Simulation summary

When La8P3S5 (space group R-3m) is calculated with r2SCAN+rVV10, the occupied S 3p band center relative to the Fermi level is -4.47 eV.

When Pd2InTe3 (space group #164) is calculated with r2SCAN+rVV10, the occupied Te 5s band center relative to the Fermi level is -11.80 eV, the Te 5p electron count per atom (filled states) is 4.1 and the occupied Te 5p band center relative to the Fermi level is -3.51 eV.

When Tl5Cu14Se10 (space group C2/m) is calculated with DFT (r2SCAN), the occupied Se 4p band center relative to the Fermi level is -3.69 eV.

We ran DFT (r2SCAN) on RbMnZrS3 (space group #63) and found that its occupied S 3p band center relative to the Fermi level is -4.24 eV.

When La6SbAs2Se3 (space group #12) is calculated with r2SCAN+rVV10, the occupied Se 4p band center relative to the Fermi level is -4.26 eV.

We ran r2SCAN+rVV10 on KCuPuTeS2 (space group P21/m) and found that its occupied Pu 5f band center relative to the Fermi level is -1.48 eV, its Te 5s electron count per atom (filled states) is 1.8, its occupied Te 5s band center relative to the Fermi level is -10.96 eV, its Te 5p electron count per atom (filled states) is 4.6, its occupied Te 5p band center relative to the Fermi level is -2.38 eV and its S 3p electron count per atom (filled states) is 4.6.

When Ba2LaIn2Sb4 (space group #12) is calculated with r2SCAN+rVV10, the occupied In 5s band center relative to the Fermi level is -6.19 eV, the In 5p electron count per atom (filled states) is 1.9, the Sb 5s electron count per atom (filled states) is 1.6, the occupied Sb 5s band center relative to the Fermi level is -9.53 eV, the Sb 5p electron count per atom (filled states) is 4.0 and the occupied Sb 5p band center relative to the Fermi level is -2.76 eV.

When YRu2BC (space group #63) is calculated with DFT (r2SCAN), the occupied C 2p band center relative to the Fermi level is -4.39 eV.